r2SCAN+rVV10 run on hydrogen-covered silicon (110) surface, reaction AsH3(g) + H* → AsH2* + H2(g) (exchange with a surface group; the two bonds swap partners) at a surface Si atom, surface supercell of 1.25 nm² finished: d(As-Si) of the new bond, product = 2.40 Å